Computed values

the ZnInAlSe4 (100) surface [I-4] was studied in r2SCAN+rVV10, where its ionization potential (IP) equals 6.1 eV.

Within DD-RSH-CAM with spin-orbit coupling, CdGa4As4S [R3m] is found to have a theoretical lowest direct band-to-band transition energy minus band gap in DD-RSH-CAM of 0.00 eV.

Within r2SCAN with the gap of HSE06, with independent particles, NaSrZrSbO6 [F-43m] is found to have an imaginary refractive index k of the film at 193 nm of 0.06 and a 193 nm refractive index (RI) of the film of 2.61.

Within r2SCAN, Ti2AlGe3 [Amm2] is found to have a formation energy per atom of -0.5 eV/atom.

Within r2SCAN, Zr4AsTe5 [C2/m] is found to have a K_0 of 29 GPa.

Within r2SCAN, H-type La2Si2O7 [P-1] is found to have a shear modulus of 46 GPa and a Young's modulus of elasticity of 117 GPa.

2H-YCuO2 [P63/mmc] was studied in BSE on r2SCAN, where its oxygen K-edge XANES linear dichroic signal equals 2.48 Mb and its BSE core-exciton binding energy of the first O K-edge peak equals 1.0 eV.

the Sr2Ge3 (111) surface [Cmcm] was studied in r2SCAN, where its surface energy equals 0.5 J/m^2.

KCu4MgV3O13 [P21/m] was studied in r2SCAN+U, with PBEsol+U's ε∞, where its top of the phonon spectrum at Γ with the LO–TO correction applied equals 991 cm^-1.

Within Boltzmann transport at a constant relaxation time (r2SCAN's bands fitted to HSE06's, with spin-orbit coupling), RhSbTe [P213] (temperature: 600, bands: hse06, doping: 19) is found to have a Seebeck coefficient at 600 K and a hole concentration of 10¹⁹ cm⁻³ in the constant relaxation time approximation of 449 uV/K, a hole conductivity effective mass at 600 K and a carrier concentration of 10¹⁹ cm⁻³ of 0.32 m0, a p-type complexity factor N_v*K* at 600 K and p = 10¹⁹ cm⁻³ of 11.4, a (S²σ)_max for hole doping (CRTA, τ = 10 fs, T = 600 K) of 77.2 μW/(cm K²), a peak thermoelectric power factor (PF) for holes along the most favourable axis at 600 K with a constant relaxation time of 10 fs of 77.2 μW/(cm K²) and a ratio of the maximum p-type power factor along the best axis to the worst-axis power factor at the same carrier concentration and 600 K of 1.0.

YCoNi [Imma] was studied in r2SCAN, Reuss's bound at 300 K, where its Reuss bulk modulus K_R at 300 K (r2SCAN) equals 104.0 GPa.

Within r2SCAN, the Hf5Sn3 (0001) surface [P63/mcm] is found to have a surface energy of 1.6 J/m^2.

Within HSE06, GdTa3O9 [P21/m] is found to have a Λ_50 at 300 K (phonon BTE, HSE06) of 11.7 nm and a proportion of heat-carrying phonon scattering due to 4-phonon interactions at 300 K (Peierls-Boltzmann equation, HSE06 hybrid functional) of 7.0 %.

Within r2SCAN, TiReSi [P-62m] is found to have a net magnetization of 0.0 Bohr magnetons per atom.

Within r2SCAN, defect chalcopyrite CdGa2Te4 is found to have an electronic contribution to the dielectric constant from r2SCAN of 8.48.

Within r2SCAN, Nb4BeC2 [Cmcm] is found to have a net magnetization of 0.0 Bohr magnetons per atom.

Within r2SCAN, intrinsic part, bands filled at 300 K, Cr2B [I4/mcm] is found to have a SHC for spin along the spin-current direction (r2SCAN) of 74 ħ/e S/cm and a spin Hall conductivity (r2SCAN) of -224 ħ/e S/cm.

Li3Al2CrO6 [C2/m] was studied in r2SCAN+U, where its largest local moment equals 2.42 μ_B, its saturation magnetization equals 0.00 T and its magnetic energy difference ΔE = E_other − E_FM (lowest-energy other order) equals -2 meV per magnetic atom.

Within r2SCAN, Cu2ZnSnTe3Se [P1] (temperature: 300) is found to have a r2SCAN-BTE phonon thermal conductivity at 300 K, maximised over all directions of 7.54 W/(m·K), a mean κ_lat at 300 K with no phonon–isotope scattering (r2SCAN phonon BTE) of 7.42 W/(m·K), a relative weight of four-phonon processes in the scattering of heat-conducting phonons at 300 K (r2SCAN Boltzmann transport) of 14.3 %, a phonon mean-free-path at a normalised accumulated thermal conductivity of 0.5 at 300 K (Peierls–Boltzmann equation, r²SCAN) of 129.4 nm, a lattice thermal conductivity along the a axis at 300 K from the Boltzmann transport equation with r2SCAN of 7.43 W/(m·K) and a lattice contribution to the thermal conductivity along b at 300 K (Boltzmann transport, r2SCAN meta-GGA) of 7.24 W/(m·K).

Within Boltzmann equation in r2SCAN+rVV10, CsPO3 [P21/c] is found to have a coherence fraction κ_C/(κ_P + κ_C) at 300 K from r2SCAN BTE calculations of 9.46 %, a ratio of maximum to minimum directional lattice thermal conductivity at 300 K from the Boltzmann transport equation with the r2SCAN functional of 4.03, a lowest directional κ_L at 300 K (r2SCAN, phonon BTE) of 0.88 W/(m·K), a mean phonon Γ/ω at 300 K (r2SCAN BTE) of 3.82 % and a BTE-calculated mean phonon thermal conductivity κ_ph at 300 K using the r²SCAN functional of 1.92 W/(m·K).

Within r2SCANh, Ag2MgSiS4 [I-42m] is found to have a net magnetization of 0.0 Bohr magnetons per atom.

Within r2SCAN, Sr2IrGa [Amm2] is found to have a net transport spin polarization along the majority-spin direction of 0.00 %, a smallest principal plasma frequency of 2.00 eV, a maximum directional plasma frequency ω_p,max of 3.63 eV, a resistivity × mean free path (ρλ) of 29.7 10⁻¹⁶ Ω m², a resistivity × electron MFP, best axis of 22.0 10⁻¹⁶ Ω m² and a resistivity × electron MFP, worst axis of 51.0 10⁻¹⁶ Ω m².

the Th2Hg (112) surface [I4/mcm] was studied in r2SCAN+rVV10, where its surface energy equals 1.3 J/m^2.

Within r2SCAN+rVV10, Sc2SbTe [P63/mmc] is found to have a volume of 25 Å^3/atom.